Crystal, System, Theory, Remark, Result
amorphous In-Zn oxide (In:Zn = 2:1), "In atom (bonded to 5 O; to 6 O without the defect; 2.92 Å from the defect) at interstitial H (charge +1; as a hydroxyl; nearest metals In at 2.4 Å, In at 2.7 Å, In at 2.8 Å, In at 2.9 Å and In at 3.3 Å)", HSE06 on r²SCAN geometries, "such values missed their lab check, which had only other elements; a learned potential made the glass", QCC C_Q for In-115 189 MHz
amorphous In-Ga-Zn-O (In:Ga:Zn = 3:1:2), "In atom (with a share of the trapped electrons; neighbours O at 2.11, 2.17 and 2.30 Å; nearest metal In at 2.82 Å; 3.38 Å from the defect) at interstitial H (charge -1; as a hydroxyl; nearest metals Zn at 2.2 Å, In at 2.5 Å, In at 2.7 Å, Ga at 3.3 Å and Ga at 3.3 Å)", HSE06 on r²SCAN geometries, "such values missed their lab check, which had only other elements; a learned potential made the glass; the structure isn't a minimum in HSE06; it may ionize in a larger cell; metals trap two of the electrons, and in HSE06 such forms are almost never as stable as charge +1; includes a lasting rearrangement of the glass", QCC C_Q for In-115 341 MHz; electric-field-gradient (EFG) asymmetry η 0.85
amorphous In-Ga-Zn-O (In:Ga:Zn = 1:1:2), "In atom (with a share of the trapped electrons; neighbours O at 2.07, 2.27, 2.28 and 2.32 Å; nearest metal Zn at 2.56 Å; 1.97 Å from the defect) at an O vacancy holding one H (charge -1; as H on metal; the missing O was bonded to 1 In and 2 Zn; nearest metals Zn at 1.6 Å, Zn at 1.9 Å, In at 2.0 Å, Zn at 3.0 Å and Zn at 3.1 Å)", HSE06 on r²SCAN geometries, "such values missed their lab check, which had only other elements; a learned potential made the glass; it may ionize in a larger cell; metals trap two of the electrons, and in HSE06 such forms are almost never as stable as charge +1", QCC C_Q for In-115 -447 MHz; electric-field-gradient (EFG) asymmetry η 0.39
a-InGaZnO4 at a low density of 5.53 g/cm³, "In atom (bonded to 5 O and 1 H; to 6 O without the defect; 2.15 Å from the defect) at an O vacancy holding two H (charge 0; as two H on metals; the missing O was bonded to 2 In, 1 Ga and 1 Zn; nearest metals Ga at 1.7 Å, Zn at 2.1 Å, In at 2.5 Å, In at 2.8 Å and Ga at 2.9 Å)", HSE06 on r²SCAN geometries, "such values missed their lab check, which had only other elements; a learned potential made the glass", QCC C_Q for In-115 152 MHz
a-In-Ga-O (cation ratio In:Ga = 1:1), "In atom (bonded to 6 O; 3.53 Å from the defect) (the lower in coupling of 2 such) at interstitial H (charge -1; as H on metal; nearest metals Ga at 1.6 Å, In at 1.8 Å, Ga at 3.3 Å, In at 3.3 Å and In at 3.5 Å)", HSE06 on r²SCAN geometries, "such values missed their lab check, which had only other elements; a learned potential made the glass; usually not the lowest form at this charge; includes a lasting rearrangement of the glass", QCC C_Q for In-115 -333 MHz
amorphous In-Ga-Zn-O (In:Ga:Zn = 1:2:1), "In atom (bonded to 5 O at 2.05 to 2.26 Å), defect-free, quenched sample 2", r²SCAN with semicore states, "such values missed their lab check, which had only other elements; a learned potential made the glass", QCC C_Q for In-115 -283 MHz
amorphous In-Ga-Zn-O (In:Ga:Zn = 2:1:1), "In atom (bonded to 5 O at 2.00 to 2.32 Å), defect-free, quenched sample 5", LAK on r²SCAN geometries, "such values missed their lab check, which had only other elements; a learned potential made the glass", QCC C_Q for In-115 -284 MHz
amorphous In-Zn oxide (In:Zn = 1:5), "In atom (with a share of the trapped electrons; neighbours O at 2.10, 2.14, 2.17 and 2.18 Å; nearest metal Zn at 2.79 Å; 4.47 Å from the defect) at interstitial H (charge -1; as a hydroxyl; nearest metals Zn at 2.3 Å, Zn at 2.3 Å, In at 2.5 Å, Zn at 2.6 Å and Zn at 2.6 Å)", LAK on r²SCAN geometries, "such values missed their lab check, which had only other elements; a learned potential made the glass; it may ionize in a larger cell; metals trap two of the electrons, and in HSE06 such forms are almost never as stable as charge +1; includes a lasting rearrangement of the glass; the sign means little, as η is near 1", QCC C_Q for In-115 122 MHz; electric-field-gradient (EFG) asymmetry η 0.91
amorphous In-Ga-Zn oxide (In:Ga:Zn = 2:1:3), "In atom (bonded to 5 O at 2.06 to 2.27 Å), defect-free, quenched sample 1", r²SCAN with semicore states, "such values missed their lab check, which had only other elements; a learned potential made the glass", QCC C_Q for In-115 -254 MHz
amorphous In-Ga-Zn-O (In:Ga:Zn = 10:1:1), "In atom (bonded to 6 O; 3.82 Å from the defect) at interstitial H (charge -1; as a hydroxyl; nearest metals Zn at 2.5 Å, In at 2.6 Å, In at 2.7 Å, In at 3.4 Å and In at 3.6 Å)", HSE06 on r²SCAN geometries, "such values missed their lab check, which had only other elements; a learned potential made the glass; it may ionize in a larger cell; metals trap two of the electrons, and in HSE06 such forms are almost never as stable as charge +1; includes a lasting rearrangement of the glass", QCC C_Q for In-115 217 MHz
amorphous In-Ga-Zn oxide (In:Ga:Zn = 3:1:1), "In atom (bonded to 6 O; to 5 O without the defect; 2.70 Å from the defect) at interstitial H (charge -1; as a hydroxyl; nearest metals In at 2.7 Å, In at 2.8 Å, In at 2.9 Å, In at 3.0 Å and Zn at 3.1 Å)", LAK on r²SCAN geometries, "such values missed their lab check, which had only other elements; a learned potential made the glass; metals trap two of the electrons, and in HSE06 such forms are almost never as stable as charge +1; includes a lasting rearrangement of the glass", QCC C_Q for In-115 199 MHz
amorphous In-Zn oxide (In:Zn = 5:1), "In atom (bonded to 5 O and 1 H; to 5 O without the defect; 2.10 Å from the defect) at interstitial H (charge -1; as H on metal; nearest metals In at 1.9 Å, In at 1.9 Å, In at 2.1 Å, In at 3.0 Å and In at 3.2 Å)", r2SCAN meta-GGA, "such values missed their lab check, which had only other elements; a learned potential made the glass; usually not the lowest form at this charge", QCC C_Q for In-115 181 MHz; electric-field-gradient (EFG) asymmetry η 0.24